Calculated properties

Calculations on a (001) slab of ZnSnO3 (space group C2/m, #12) (film thickness 5.8 Å) with rigid-ion Morse (force field) yield a γ_surf of 1.07 J/m².
Calculations on a (11-20) slab of WC-type MoN (film thickness 7.1 Å) with r²SCAN (remark: doubtful: it includes the strain energy of another functional's geometry) yield a γ_surf of 2.09 J/m².